| crystal | case | theory | remark | lattice parameter a [Å] | c [Å] |
|---|---|---|---|---|---|
| layered hexagonal AlN alloyed with Zn and Hf (8.33% and 8.33% of the cation sublattice, respectively), flat layers imposed | fully relaxed Al40Zn4Hf4N48 supercell, one special quasi-random structure | PBEsol | not checked against measurements | 3.345 | 4.255 |